According to r2SCAN+rVV10, TeS [No. 1] has an elastic tensor component C44 of 18.5 GPa, an elastic tensor component C55 of 25.3 GPa, an elastic tensor component C66 of 9.6 GPa, an elastic tensor component C14 of 7.0 GPa, an elastic tensor component C15 of 1.3 GPa and an elastic tensor component C16 of 1.8 GPa.
At the r²SCAN level, SrRuRhAs2 [I-4m2] shows a bulk modulus K of 88 GPa.
According to r2SCAN+U, PaCoAgO4 [No. 74] has an energy above the ground-state hull of 156 meV per atom, a calculated density of 7.79 g/cm^3 and a spin-orbit-corrected formation energy per atom of -2.295 eV per atom.
According to r2SCAN+rVV10, AuSnSb2 [Cmmm] has a Sn-site Vzz of 3.13 ×10²¹ V/m², an asymmetry parameter of the electric field gradient at Sn of 0.34, a Sb-site Vzz of 8.38 ×10²¹ V/m², an asymmetry parameter of the electric field gradient at Sb of 0.41, a size of the Sb NMR quadrupolar coupling CQ of 110 MHz and a position of the highest-frequency peak in the antimony NQR spectrum of 32.0 MHz.
At the r2SCAN+U level, CrGeIrO6 [P42nm] shows a Cr spin moment magnitude (with SOC) of 2.26 Bohr magnetons, an Ir spin moment magnitude (with SOC) of 0.63 Bohr magnetons and a total spin magnetization with SOC of 1.16 μB per formula unit.
According to r²SCAN, RhZr2 [No. 62] has a plasma frequency of 3.18 eV, a root mean square (RMS) electron velocity on the Fermi surface of 3.20 ×10⁵ m/s, an interconnect figure of merit ρλ of 17.0 ×10⁻¹⁶ Ω m², a lowest Drude plasma frequency of 2.47 eV, a highest plasma frequency ωp in any direction of 3.71 eV and a product of resistivity and electron mean free path along the most favourable axis of 13.2 ×10⁻¹⁶ Ω m².
At the r²SCAN level, GaAsO3 [No. 160] (remark: elastically unstable) shows an elastic tensor component C11 of 236 GPa, an elastic tensor component C12 of 134 GPa, an elastic tensor component C13 of 35.7 GPa, an elastic tensor component C33 of 135 GPa, an elastic tensor component C44 of 8.8 GPa and an elastic tensor component C14 of -24.3 GPa.
At the r²SCAN level, NbMn4Ir [F-43m] shows an interband ε2 at 0.5 eV of 61, an interband ε2 at 0.75 eV of 46, an interband ε2 at 1 eV of 48, an interband ε2 at 1.25 eV of 45, an interband ε2 at 1.5 eV of 44 and an interband ε2 at 2 eV of 33.
According to r²SCAN, SrZnSn2 [P21/m] has an elastic tensor component C11 of 58.2 GPa, an elastic tensor component C12 of 36.6 GPa, an elastic tensor component C13 of 23.0 GPa, an elastic tensor component C22 of 75.4 GPa, an elastic tensor component C23 of 36.4 GPa and an elastic tensor component C33 of 101 GPa.
At the r2SCAN+rVV10 level, PuKGeSe4 [No. 4] shows a formation energy from the elements of -1.22 eV per atom.
According to HSE, trichlorobiphenyl [No. 2] has a calculated band gap of 3.92 eV.
At the r²SCAN level, Np3ScNa4S8 [No. 166] shows a formation energy from the elements of -1.94 eV per atom.